PBEsol+DMFT run on trigonal VTi2SiC4 (P3m1) finished: max. long-lived d moment (PM state) = 0.240 μB, largest unscreened (instantaneous) d-shell local moment = 1.690 μB, quasiparticle mass enhancement = 1.171
PBEsol+DMFT run on Rb2FeF5 (P4/mmm) finished: max. long-lived d moment (PM state) = 4.795 μB, largest unscreened (instantaneous) d-shell local moment = 4.814 μB
PBEsol+DMFT run on trigonal zirconium vanadium sulfide ZrVS4 (P-3m1) finished: max. long-lived d moment (PM state) = 0.926 μB, largest unscreened (instantaneous) d-shell local moment = 1.917 μB, quasiparticle mass enhancement = 1.829
PBEsol+DMFT run on FePtPdNi (I-4m2) finished: max. long-lived d moment (PM state) = 2.787 μB, largest unscreened (instantaneous) d-shell local moment = 2.949 μB
PBEsol+DMFT run on tetragonal niobium telluride NbTe4 (P4/mcc) finished: max. long-lived d moment (PM state) = 0.070 μB, largest unscreened (instantaneous) d-shell local moment = 1.742 μB, quasiparticle mass enhancement = 1.061
PBEsol+DMFT run on Pd2B (I4/mcm) finished: max. long-lived d moment (PM state) = 0.012 μB, largest unscreened (instantaneous) d-shell local moment = 0.811 μB, quasiparticle mass enhancement = 1.041
PBEsol+DMFT run on VTi4S6Se4 (P3m1), on the lattice of VSn4S6Se4 finished: max. long-lived d moment (PM state) = 1.443 μB, largest unscreened (instantaneous) d-shell local moment = 2.134 μB, quasiparticle mass enhancement = 2.471
PBEsol+DMFT run on monoclinic calcium lutetium ruthenium oxide Ca2LuRuO6 (C2/m) finished: max. long-lived d moment (PM state) = 2.385 μB, largest unscreened (instantaneous) d-shell local moment = 2.692 μB
PBEsol+DMFT run on Co2B (P63/mmc), on the lattice of Pt2B finished: max. long-lived d moment (PM state) = 0.826 μB, largest unscreened (instantaneous) d-shell local moment = 1.626 μB, quasiparticle mass enhancement = 2.443
PBEsol+DMFT run on tetragonal intermetallic Hf4MnFe3 (P4/mmm), at p = 2 GPa finished: max. long-lived d moment (PM state) = 0.582 μB, largest unscreened (instantaneous) d-shell local moment = 1.929 μB, quasiparticle mass enhancement = 1.474
PBEsol+DMFT run on tetragonal intermetallic ZrTi7Au2Ag2 (I4mm) finished: max. long-lived d moment (PM state) = 0.111 μB, largest unscreened (instantaneous) d-shell local moment = 1.677 μB, quasiparticle mass enhancement = 1.153
PBEsol+DMFT run on orthorhombic intermetallic IrCo2Cu2Al (Imm2), at p = 12 GPa finished: max. long-lived d moment (PM state) = 0.822 μB, largest unscreened (instantaneous) d-shell local moment = 1.556 μB, quasiparticle mass enhancement = 2.202
PBEsol+DMFT run on trigonal V3Si5C8 (P3m1) finished: max. long-lived d moment (PM state) = 0.346 μB, largest unscreened (instantaneous) d-shell local moment = 1.715 μB, quasiparticle mass enhancement = 1.241
PBEsol+DMFT run on Pt3NiS8 (R-3m), +2.4% biaxial strain in the (10-10) plane finished: max. long-lived d moment (PM state) = 0.027 μB, largest unscreened (instantaneous) d-shell local moment = 1.109 μB
PBEsol+DMFT run on monoclinic tantalum niobium tungsten silicide Ta2NbW2Si4 (C2/m) finished: max. long-lived d moment (PM state) = 0.074 μB, largest unscreened (instantaneous) d-shell local moment = 1.698 μB, quasiparticle mass enhancement = 1.017
PBEsol+DMFT run on tetragonal barium nickel palladium antimonide Ba2Ni2Pd2Sb3 (I-4m2), fixed Ba2Pt2Pd2Sb3 cell (remark: doubtful: differences from other cells or methods may come from unequal k-meshes, smearings or other settings) finished: max. long-lived d moment (PM state) = 0.687 μB, largest unscreened (instantaneous) d-shell local moment = 1.015 μB, quasiparticle mass enhancement = 3.100
PBEsol+DMFT run on monoclinic chromium molybdenum manganese oxide Cr2MoMnO8 (Cm) finished: max. long-lived d moment (PM state) = 2.943 μB, largest unscreened (instantaneous) d-shell local moment = 3.108 μB
PBEsol+DMFT run on tetragonal Cr2B, under biaxial strain of +1% in the (001) plane finished: max. long-lived d moment (PM state) = 0.197 μB, largest unscreened (instantaneous) d-shell local moment = 1.922 μB, quasiparticle mass enhancement = 1.264
PBEsol+DMFT run on monoclinic intermetallic Co3AgSn3 (Cm) finished: max. long-lived d moment (PM state) = 0.422 μB, largest unscreened (instantaneous) d-shell local moment = 1.451 μB, quasiparticle mass enhancement = 1.594
PBEsol+DMFT run on orthorhombic intermetallic Fe3Co3Pt2 (Fmmm), under biaxial strain of -1.5% in the (010) plane finished: max. long-lived d moment (PM state) = 2.198 μB, largest unscreened (instantaneous) d-shell local moment = 2.598 μB
PBEsol+DMFT run on orthorhombic intermetallic Co2Au3In2Bi (Pmm2), at p = 8 GPa finished: max. long-lived d moment (PM state) = 0.854 μB, largest unscreened (instantaneous) d-shell local moment = 1.558 μB, quasiparticle mass enhancement = 2.367
PBEsol+DMFT run on tetragonal intermetallic FePtGa2 (P4/mmm), fixed FeNiGa2 cell finished: max. long-lived d moment (PM state) = 0.323 μB, largest unscreened (instantaneous) d-shell local moment = 1.671 μB, quasiparticle mass enhancement = 1.499
PBEsol+DMFT run on rhombohedral intermetallic TiWCo9Cu (R3m) finished: max. long-lived d moment (PM state) = 0.704 μB, largest unscreened (instantaneous) d-shell local moment = 1.611 μB, quasiparticle mass enhancement = 1.951
PBEsol+DMFT run on orthorhombic yttrium iron carbide YFeC2 (Amm2) finished: max. long-lived d moment (PM state) = 0.523 μB, largest unscreened (instantaneous) d-shell local moment = 1.812 μB, quasiparticle mass enhancement = 1.521
PBEsol+DMFT run on orthorhombic intermetallic Mn2Mo2Cr3Ru (Pmmm) finished: max. long-lived d moment (PM state) = 2.809 μB, largest unscreened (instantaneous) d-shell local moment = 3.185 μB
PBEsol+DMFT run on hexagonal nickel germanide NiGe (P6_3/mmc) finished: max. long-lived d moment (PM state) = 0.048 μB, largest unscreened (instantaneous) d-shell local moment = 0.994 μB, quasiparticle mass enhancement = 1.178
PBEsol+DMFT run on tetragonal intermetallic Mn3FeNi2 (P4/mmm) finished: max. long-lived d moment (PM state) = 3.497 μB, largest unscreened (instantaneous) d-shell local moment = 3.660 μB
PBEsol+DMFT run on orthorhombic intermetallic PtNi7 (Cmmm) finished: max. long-lived d moment (PM state) = 0.324 μB, largest unscreened (instantaneous) d-shell local moment = 1.046 μB, quasiparticle mass enhancement = 2.120
PBEsol+DMFT run on monoclinic In2Ga2ZnCuO8 (Pm) finished: max. long-lived d moment (PM state) = 0.927 μB, largest unscreened (instantaneous) d-shell local moment = 0.967 μB
PBEsol+DMFT run on MnS2 (P-3m1) finished: max. long-lived d moment (PM state) = 2.818 μB, largest unscreened (instantaneous) d-shell local moment = 3.110 μB
PBEsol+DMFT run on full-Heusler VCo2Sn finished: max. long-lived d moment (PM state) = 0.656 μB, largest unscreened (instantaneous) d-shell local moment = 1.970 μB, quasiparticle mass enhancement = 2.105
PBEsol+DMFT run on orthorhombic intermetallic Fe5Pt4Ni (Pmmm) finished: max. long-lived d moment (PM state) = 2.495 μB, largest unscreened (instantaneous) d-shell local moment = 2.756 μB